Calculated properties

| Compound | Space group | System | Functional | Result |
|---|---|---|---|---|
| BiAlSb2Te6 | R3m, No. 160 | - | optB88-vdW | D(E) averaged from about 0.2 eV below to about 0.2 eV above EF 0.035 states/eV per atom |
| GeSiN2 | R3m | -1% biaxial strain in the (0001) plane | r²SCAN+D3(BJ) | computed lowest direct bandgap 2.431 eV |